Calculations on trigonal ZnS2O6F2 (P-3) with r²SCAN+rVV10 yield a second-order elastic constant C11 of 62.1 GPa, a second-order elastic constant C12 of 6.2 GPa, a second-order elastic constant C13 of 14.7 GPa, a second-order elastic constant C33 of 31.6 GPa, a second-order elastic constant C44 of 16.7 GPa and a second-order elastic constant C14 of -5.4 GPa.